Simulation summary

Ag₂TiS₂Te in Cmc2₁, #36
functional: MS0
remark: doubtful: it includes the strain energy of another functional's geometry
formation energy: -0.49 eV per atom